{"formula": "tetragonal GaCu2AuTe4", "sg": "I-42m", "case": "Zn incorporated on the Ga sublattice, 1 in 4", "xc": "DFT-PBEsol", "substitution energy E_sub [eV]": 0.38}
{"formula": "tetragonal InAu3Sb2", "sg": "I4/mmm", "case": "(1 0 0) facet, 7.9 Å film", "xc": "DFT (r2SCAN)", "surface energy γ [J/m²]": 0.69}